Calculations on a neutral vacancy on the chlorine sublattice (V_Cl) in CdCl2 (#166) (48-atom cell, Cd-rich) with r²SCAN+D3(BJ) yield a defect formation energy of 1.82 eV.